Computed values

- MoI₂* → MoI* + I* on Mo(110) precovered with 10.7 N/nm², 1.12 nm² of surface per periodic cell: harmonic transition-state theory on rev-vdW-DF2 (remark: this method missed its lab check on clean surfaces' barriers; the layer rearranges into a lower form than its reference; the surface itself rearranges; the layer has a lower arrangement that the search missed; the barrier may be too high, as the path starts above the reactants' lowest state; the layer rearranges into a higher form than its reference, and a lower one may exist) log10 of the reverse rate constant in s⁻¹ at 300 °C, per site at unit coverages -1.3
- reaction TiCpCl* → Ti(Cp)* + Cl* on Si-terminated C49-TiSi2(021) (axes a < c < b): harmonic transition-state theory on r2SCAN+rVV10//rev-vdW-DF2 (remark: the same calculation in rev-vdW-DF2 missed its lab check on barriers; the saddle has no imaginary mode on a rigid slab; the surface itself rearranges; the barrier may be far too high, as the path may not begin at the reactant's lowest pose) log10 of the reverse rate constant in s⁻¹ at 300 °C, per site at unit coverages 4.1
- the reaction SiH2Br2* → SiH2Br* + Br* on Si-terminated hexagonal MoSi2(10-11): harmonic transition-state theory on RPBE//rev-vdW-DF2 (remark: the surface itself rearranges; the saddle is mainly another motion than the bond's breaking; further bonds break past the saddle) log10 of the reverse rate constant in s⁻¹ at 300 °C, per site at unit coverages 5.5
- WBr₅* + SiI₃* → WBr₄* + SiBrI₃* step on the (112) surface of tetragonal WSi₂ with Si termination: harmonic transition-state theory on RPBE//rev-vdW-DF2 (remark: the surface itself rearranges; an adsorbate has partly split; only an estimate, as no saddle converged) log10 of the reverse rate constant in s⁻¹ at 300 °C, per site at unit coverages -0.5